First-principles data

CoAuSn4(101) surface [No. 123], 11.1 Å thick by DFT (PBEsol) => surface energy per unit area 0.59 J/m²
IrNi5(010) surface [No. 8], 6.4 Å thick by DFT (r2SCAN) => surface energy per unit area 2.43 J/m²
Cr2InCl6(10-11) surface [No. 162], 12.7 Å thick by DFT (r2SCAN) => surface energy per unit area 0.05 J/m²
CoNi(010) surface [No. 62], 7.9 Å thick by PET-OMat-S (machine-learned potential) => surface energy per unit area 2.10 J/m²